Simulation summary

With LDA, we obtain for Re1 S3 Se1 Sn1 in P3m1 (+2.4% uniaxial strain along [0001], other dimensions held) a density of states within about 0.2 eV of the Fermi level of 0.514 states/eV per atom.
With r2SCAN, we obtain for VRuSi (vanadium ruthenium silicide) in F-43m a density of states within about 0.2 eV of the Fermi level of 1.433 states/eV per atom and a mean Fermi velocity of 2.395 10⁵ m/s.
With PBE, we obtain for Sc2TaNbSe6 in R3 a density of states within about 0.2 eV of the Fermi level of 0.510 states/eV per atom.
With PBEsol, we obtain for the Co-Fe compound Co3Fe in Pm-3m a density of states within about 0.2 eV of the Fermi level of 1.011 states/eV per atom, a mean Fermi velocity of 3.204 10⁵ m/s, a spin polarisation near the Fermi level of -66.20 % and a largest spin moment on one atom of 2.571 μB.